hydroxylated rutile SnO2(110), with 4.7 terminal OH and 4.7 bridging OH per nm², S atom (in CH3O3S; bonded to 3 O and C; accepting an H bond from O) of the adsorbed product of the step OH* + MeSO3H → O3SMe* + H2O, coverage 0.78 per nm² by HSE06 ΔSCF on r2SCAN+rVV10 geometries (remark: not checked against measurements; the product may have lower forms) => S 2p3/2 core-level shift (CLS) referenced to S with 3 O and one C as bonded neighbors in the free methanesulfonic acid molecule -1.31 eV